Computed values

When ZrSnO4 (Pc, monoclinic) is calculated with PBEsol, the volume per atom is 11.7 Å3/atom.